DFT results

According to ωB97M-V//ωB97X-D3(BJ), the gas-phase dissociation MoCl3(OMe)⁺ → MoCl3⁺ + OCH3 (remark: not checked against measurements) has a dissociation energy at 0 K of 4.08 eV.
At the ωB97M-V//ωB97X-D3(BJ) level, gas-phase decomposition of the Al(SiH₃)₃⁻ anion to SiH₃⁻ and neutral Al(SiH₃)₂ (remark: not checked against measurements) shows a dissociation energy at 0 K of 2.90 eV.